Simulation summary

GGA-PBE predicts that TiVMoMn [F-43m] has a total magnetic moment per atom of 0.00 μB/atom. r²SCAN predicts that Sc3Mg2ZrSi4 [Cmcm] has a total magnetic moment per atom of 0.00 μB/atom. r2SCAN+rVV10 predicts that Cu2WSe4 [I-42m] has a formation energy from the elements of -0.36 eV per atom. HSEsol gives GaLiNa2P2 [No. 115] a mean atomic volume of 18.1 Å^3/atom.